Calculated properties

According to RPBE//rev-vdW-DF2, the formation of 2 NH$_2$* from N$_2$H$_4$* on Rh(211) with acac preadsorbed at an areal density of 1.7 nm⁻² (1.78 nm² cell, acac: acetylacetonate) (remark: any barrier to entering the layer is left out) has an energy of the transition state relative to the gas-phase reactant of -0.47 eV.

At the optB88-vdW//rev-vdW-DF2 level, the surface reaction (CH$_3$)$_3$CNH$_2$_ads → (CH$_3$)$_3$CNH_ads + H_ads on Mo(110) with 5.3 × 10¹⁴ cm⁻² of preadsorbed Br (simulation cell of 1.12 nm² in the surface plane) (remark: the same calculation in rev-vdW-DF2 missed its lab check on clean surfaces' barriers; the layer rearranges into a higher form than its reference, and a lower one may exist; any barrier to entering the layer is left out) shows an energy of the transition state relative to the gas-phase reactant of 0.06 eV.